Simulation summary

oxygen vacancy (V_O) close to the interface between amorphous HfO2 and amorphous InGaZnO4, 6.7 Å into the amorphous InGaZnO4 from interface 2, total charge +1, reaction: H in the O vacancy → the vacancy + H on a nearby anion by HSE06 (remark: one path at one site in one model; a route with other bond changes is lower; not checked against measurements) -> forward activation energy 1.54 eV, activation energy for the reverse reaction, Ea,r 0.91 eV
a-In–Ga–Zn–O with cation ratio In:Ga:Zn = 3:1:1, H atom (neighbours Ga at 1.79 Å (which has 4 O), In at 1.80 Å (4 O); nearest O at 2.50 and 2.55 Å) at an O vacancy with one H 2.1 Å away (charge -1; as H on metal; the missing O was bonded to 1 In and 3 Zn; the metals nearest to the vacant site are Zn at 1.6 Å, Zn at 1.9 Å, In at 2.0 Å, Zn at 2.7 Å and Zn at 3.3 Å) by LAK on r2SCAN geometries (remark: such values missed their lab check, which had only other elements; a learned potential made the glass; it may ionize in a larger cell; metals trap two of the electrons, and in HSE06 such forms are almost never as stable as charge +1) -> ²H quadrupole coupling C_Q (eQV_zz/h) 0.074 MHz, EFG asymmetry parameter η 0.17
one S atom on free-standing graphene with a six-atom hole (one ring) whose 6 rim atoms are replaced by N by r2SCAN+rVV10 (remark: barely checked against measurements) -> ΔE_trap at the deepest site (relative to a pristine-sheet adatom, negative if trapped) -1.21 eV
gas-phase protolysis Ru(C2H5)Cp(CO)2 + CH3OH → Ru(CH3O)Cp(CO)2 + C2H6 by transition-state theory with Eckart tunneling on PBE0-D3(BJ)//ωB97X-D3(BJ) (remark: the same calculation in ωB97M-V missed its lab check on rates; part of the path wasn't followed, so the barrier may be higher) -> log10 of the bimolecular rate constant in cm³/(molecule·s) at 100 °C (high-pressure limit) -35.1, log10 of the bimolecular rate constant in cm³/(molecule·s) at 200 °C (high-pressure limit) -31.0, log10 of the bimolecular rate constant in cm³/(molecule·s) at 300 °C (high-pressure limit) -28.3, log10 of the bimolecular rate constant in cm³/(molecule·s) at 400 °C (high-pressure limit) -26.3
cubic SrTiO3 (Pm-3m) with W at 3.7% of the Ti positions and a dopant density of 6.2 × 10²⁰ /cm³, neutral dopants in a periodic supercell, undoped r2SCAN lattice parameters, without SOC by r²SCAN (remark: not checked against measurements) -> ΔEV on doping (host-core aligned) -0.072 eV, valence-band-edge spectral weight after doping 99 %, tungsten character of the valence band edge 0.0 %, shift of the conduction band minimum on doping, referenced to the host atomic cores -0.046 eV, conduction-band-edge spectral weight after doping 70 %, W character of the CBM 13 %
alpha-quartz GeO2 [P3121], Y_{Ge}-N_{O}, charge +1, spin 1/2, about C1 symmetry, nucleus: O with 1 Ge at 1.70 Å and 1 Y at 2.05 Å, 3.3 Å from the atom with the most spin by PBEsol on HSE06 geometries (remark: a lower, rearranged state exists) -> isotropic hyperfine interaction with the oxygen-17 nucleus -0.72 MHz, anisotropic ¹⁷O hyperfine coupling constant b (A∥ = a + 2b) -2.34 MHz, ¹⁷O NQCC -5.65 MHz, net spin within the atom's Voronoi cell 0.015 electrons
clean (10-10) face of InN, neutral Y atom on In's site, surface cell area 1.61 nm² by HSE06-D3(BJ)//r2SCAN+rVV10 (remark: r2SCAN+rVV10 missed its lab check) -> E_seg (layer 6 → top layer), negative if favorable -0.24 eV, ΔE_seg from layer 6 to layer 2, negative when the atom prefers layer 2 -0.06 eV, segregation energy from the sixth atomic layer to the third atomic layer, negative if favourable 0.05 eV, E_seg(6→4), negative = favourable 0.01 eV
the gas-phase oxidative addition Ir(hfac)(CO)2 + Si2H6 → Ir(SiH3)2(hfac)(CO)2, hfac: hexafluoroacetylacetonate by ωB97X-D3(BJ) -> activation entropy at 298 K and 1 bar relative to the separated reactants on the singlet surface -172.9 J/(mol K), zero-point energy of the singlet transition state relative to the separated reactants 4.3 kJ mol⁻¹
a-In–Ga–Zn–O with cation ratio In:Ga:Zn = 1:3:2, O atom (bonded to 2 In, 1 Ga and 1 Zn; 3.88 Å from the defect) at interstitial H (charge +1; as a hydroxyl; nearest metals Zn at 2.3 Å, Ga at 2.3 Å, Zn at 2.8 Å, Ga at 2.9 Å and Ga at 3.0 Å) by LAK on r2SCAN geometries (remark: such values missed their lab check; a learned potential made the glass; includes a lasting rearrangement of the glass) -> C_Q (e²qQ/h) of ¹⁷O -2.50 MHz
AlN, Mg_{Al}-Be_{Al}, charge 0, spin 1, about C1 symmetry, nucleus: N with 3 Al at 1.88 to 1.89 Å, with the most spin by PBEsol on HSE06 geometries -> isotropic hyperfine parameter A_iso of ¹⁴N 7.50 MHz, dipolar hyperfine coupling T of ¹⁴N (A∥ = A_iso + 2T) 13.9 MHz, CQ(¹⁴N) 4.52 MHz, net spin within the atom's Voronoi cell 0.606 electrons
HfZrO4 [Cmmm], Re on Zr's site by G0W0@r2SCAN + r2SCAN relaxation energies (remark: spin-orbit coupling matters here, and is left out; less sure for a partly filled d or f shell; the host's gap may be too narrow; not converged with the cell's size; not checked against measurements) -> (+3/+2) CTL above the VBM 1.70 eV
hydroxylated rutile SnO2(110), with 4.7 terminal OH and 4.7 bridging OH per nm², ordered monolayer of the silanetriol C4H12O3Si (O-H* + R-Si(OH)3 → O-Si(OH)2R* + H2O, R = butyl) by optB88-vdW on rev-vdW-DF2 geometries (remark: not checked against measurements; sensitive to the slab's thickness; the silanes aren't cross-linked; a small difference, which magnifies errors; at one density or more, includes a rearrangement of the surface) -> differential reaction energy per molecule from 3.11 to 4.66 molecules/nm² (negative = favorable) -0.4 eV